## Co(CO)₃(NO)/(CH₃)₂NNH₂ thermal ALD process for Co on Co(0001), doses: 10 Pa for 2 s then 100 Pa for 10 s, with 5 s purges
a mean-field microkinetic model on rev-vdW-DF2 (worse than guessing on published processes) results
remark: this model missed its lab check; may miss an oxide, with no Hubbard U; the model has no sink for the precursor's carbon, so any that stays limits growth; self-limited growth, with solid CoN (which is unstable to its elements at 300 °C, and so stands for an impure film) favoured
net areal density of Co atoms added per cycle at 200 °C: 0.27 atoms/nm²

## thermal ALD of CoSi2 on Co/Si-terminated CoSi2(110) from Co(Me-amd)2, then Si2Cl6, then H2, doses: 10 Pa for 2 s then 100 Pa for 10 s then 100 Pa for 10 s, with 5 s purges, Me-amd: N,N'-dimethylacetamidinate
a mean-field microkinetic model on r²SCAN+rVV10//rev-vdW-DF2 (worse than guessing on published processes) results
remark: this model missed its lab check; the model has no sink for the precursor's carbon, so any that stays limits growth; the precursor may be bound too weakly, as this method favours another spin; no growth of CoSi2, with solid Si3N4 favoured; that may be false, as this functional puts deposition too far uphill
net areal density of Co atoms added per cycle at 100 °C: 0.00 atoms/nm²
net areal density of Si atoms added per cycle at 100 °C: 0.00 atoms/nm²
net areal density of Co atoms added per cycle at 200 °C: 0.043 atoms/nm²
net areal density of Si atoms added per cycle at 200 °C: 0.043 atoms/nm²

## CoSi-on-CoSi(100) thermal ALD (Co/Si-terminated starting surface, Co(CO)$_3$(NO) pulse then Si$_2$H$_6$ pulse), doses: 10 Pa for 2 s then 100 Pa for 10 s, with 5 s purges
a mean-field microkinetic model on rev-vdW-DF2 (worse than guessing on published processes) results
remark: this model missed its lab check; growth from the precursor alone may be false; the model has no sink for the precursor's carbon, so any that stays limits growth; saturation is unsure, as dense layers rebuild the surface; unlimited, CVD-like growth from an endless supply of gas, off the film's composition, with solid SiO2 favoured
net areal density of Co atoms added per cycle at 300 °C: 3.6 atoms/nm²
net areal density of Si atoms added per cycle at 300 °C: 7.2 atoms/nm²